## amorphous In-Ga oxide (In:Ga = 1:2), Ga atom (bonded to 4 O at 1.82 to 1.89 Å), defect-free, quenched sample 4
HSE06 on r²SCAN geometries results
remark: such values missed their lab check; a learned potential made the glass
quadrupole coupling C_Q of ⁷¹Ga: -13.7 MHz

## amorphous 1:4:1 indium-gallium-zinc oxide, Ga atom (bonded to 4 O at 1.82 to 1.87 Å), quenched, defect-free, sample ID 7
r2SCAN meta-GGA results
remark: such values missed their lab check; a learned potential made the glass
quadrupole coupling C_Q of ⁷¹Ga: -4.3 MHz
field-gradient asymmetry η: 0.41